Crystal	Symmetry	Theory	Remark	PdIn3–PdCd3 mixing energy (Cmcm endmembers as reference) [meV per atom]
orthorhombic Pd2Cd3In3	Amm2, orthorhombic	PET-OMat-S (machine-learned potential)	doubtful: the cell and its end members may not have kept one structure	-11.12